First-principles data

[ωB97M-V//r²SCAN+rVV10] amorphous Si3N4 with 4.3 NH2 and 4.3 NH per nm², tricarbonyl(1,3-cyclohexadiene)ruthenium adsorbed on a full inhibitor layer of acetylacetone (enol) (bound by Hacac + NH2* → C5H7O2* + NH3; 3.4 per nm²), less one molecule per cell,, 1.16 nm² cell (remark: not checked against measurements; one patch of a glass that a learned potential made; the slab has a lower form): molecular adsorption energy (negative if bound) = -0.86 eV
[optB88-vdW//r²SCAN+rVV10] a-Al₂O₃ with an OH site density of 7.2 sites/nm², bis(ethylbenzene)molybdenum adsorbed on a full inhibitor layer of aniline (bound by aniline + OH* → C6H6N* + H2O; 4.5 per nm²), less one molecule per cell,, 1.11 nm² of surface per supercell (remark: not checked against measurements; one patch of a glass that a learned potential made; the slab has a lower form): molecular adsorption energy (negative if bound) = -1.17 eV